First-principles data

r2SCAN+D3(BJ) run on monoclinic C₄H₈Cl₂N₈Zn in P2₁/c, at 6 gigapascals finished: maximum first-shell Cl–neighbour separation r_max = 2.525 angstrom, volume strain εV = -18.81 %
r2SCAN+D3(BJ) run on C20H8Cl4N2 in P21/c, at 4 GPa finished: maximum first-shell Cl–neighbour separation r_max = 1.712 angstrom, volume strain εV = -15.69 %